First-principles data

In4Sb3Se in I-42m, (1 0 2) surface plane by r2SCAN+rVV10 => work function 4.0 eV
Er3As2Te in P-3m1, (10-13) surface by r2SCAN+rVV10 => work function 3.5 eV
B4W in P6_3/mmc, (20-21) surface plane by r2SCAN+rVV10 => work function 5.3 eV
GeMoTi in Pnma, (0 0 1) surface plane by r2SCAN => work function 4.5 eV
C4HfTi5 in C2/m, (1 0 1) surface plane by PBEsol => work function 4.4 eV
hcp Zr, (10-10) surface plane by r2SCAN+rVV10 => work function 3.8 eV [measured: Zr (P63/mmc): work function 4 eV (polycrystal, preferred literature value)]
Mo4Nb3Ti2 in P-3m1, (10-13) surface plane by r2SCAN => work function 4.6 eV
Cr3SiTa2 in P6_3/mmc, (11-20) surface plane, spin-unpolarized by r2SCAN => work function 4.0 eV